Crystal	Space group	System	Functional	Remark	Result
rutile GeO2	P42/mnm	Cr on Ge's site, in its lowest form at each charge	HSE	the supercell may bias an open shell's anisotropy; not checked against measurements	formation energy change ΔE_form at the VBM for defect charge -1 and a -1.5% hydrostatic change in cell volume 76 meV; formation energy change ΔE_form at the VBM for defect charge -1 and a +1.5% hydrostatic change in cell volume -72 meV; E_form(ε_biax = -2%) − E_form(ε_biax = 0), (001) plane, q = -1, EF = EV 120 meV; E_form(ε_biax = +2%) − E_form(ε_biax = 0), (001) plane, q = -1, EF = EV -63 meV; strain-induced shift in formation energy for charge state q = -1 with EF at the valence band maximum, uniaxial stress along [100], ε = -1% 19 meV; strain-induced shift in formation energy for charge state q = -1 with EF at the valence band maximum, uniaxial stress along [100], ε = +1% -7 meV
GaN	-	(Fe_Ga–N_i) defect complex, ground-state configuration in each charge state	HSE	not checked against measurements	formation energy change ΔE_form at the VBM for defect charge +1 and a -1.5% hydrostatic change in cell volume 225 meV; formation energy change ΔE_form at the VBM for defect charge +1 and a +1.5% hydrostatic change in cell volume -221 meV; E_form(ε_biax = -2%) − E_form(ε_biax = 0), (001) plane, q = +1, EF = EV 621 meV; E_form(ε_biax = +2%) − E_form(ε_biax = 0), (001) plane, q = +1, EF = EV -482 meV; ΔE_form (-1% strain, uniaxial stress ∥ [100], q = +1, EF at VBM, most stable orientation) 83 meV; ΔE_form (+1% strain, uniaxial stress ∥ [100], q = +1, EF at VBM, most stable orientation) -98 meV
Si	-	(Pt_Si–Sb_Si) defect complex, ground-state configuration in each charge state	HSE	-	formation energy change ΔE_form at the VBM for defect charge +1 and a -1.5% hydrostatic change in cell volume 91 meV; formation energy change ΔE_form at the VBM for defect charge +1 and a +1.5% hydrostatic change in cell volume -89 meV; formation energy relative to the unstrained crystal at -2% biaxial strain in the (001) plane, most stable orientation, defect charge +1, Fermi energy at the valence band edge 58 meV; formation energy relative to the unstrained crystal at +2% biaxial strain in the (001) plane, most stable orientation, defect charge +1, Fermi energy at the valence band edge -92 meV; ΔE_form (-1% strain, uniaxial stress ∥ [110], q = +1, EF at VBM, most stable orientation) 44 meV; ΔE_form (+1% strain, uniaxial stress ∥ [110], q = +1, EF at VBM, most stable orientation) -86 meV
AlN	-	(Hf_Al–H_i) defect complex, ground-state configuration in each charge state	HSE	the pair may not be bound; not checked against measurements	formation energy change ΔE_form at the VBM for defect charge +2 and a -1.5% hydrostatic change in cell volume 203 meV; formation energy change ΔE_form at the VBM for defect charge +2 and a +1.5% hydrostatic change in cell volume -197 meV; E_form(ε_biax = -2%) − E_form(ε_biax = 0), (001) plane, q = +2, EF = EV 146 meV; E_form(ε_biax = +2%) − E_form(ε_biax = 0), (001) plane, q = +2, EF = EV -147 meV; ΔE_form (-1% strain, uniaxial stress ∥ [100], q = +2, EF at VBM, most stable orientation) 13 meV; ΔE_form (+1% strain, uniaxial stress ∥ [100], q = +2, EF at VBM, most stable orientation) -27 meV
m-HfO2	-	(Ta_Hf–Y_Hf) defect complex, ground-state configuration in each charge state	HSE	the supercell may bias an open shell's anisotropy; not checked against measurements	formation energy change ΔE_form at the VBM for defect charge -1 and a -1.5% hydrostatic change in cell volume 108 meV; formation energy change ΔE_form at the VBM for defect charge -1 and a +1.5% hydrostatic change in cell volume -94 meV; E_form(ε_biax = -2%) − E_form(ε_biax = 0), (001) plane, q = -1, EF = EV 248 meV; E_form(ε_biax = +2%) − E_form(ε_biax = 0), (001) plane, q = -1, EF = EV -222 meV; strain-induced shift in formation energy for charge state q = -1 with EF at the valence band maximum, uniaxial stress along [100], ε = -1% 72 meV; strain-induced shift in formation energy for charge state q = -1 with EF at the valence band maximum, uniaxial stress along [100], ε = +1% -74 meV